Computed values

[r2SCAN+U] NiMnO(AsO4) (C2/c, monoclinic): net magnetization = 0.2 Bohr magnetons per atom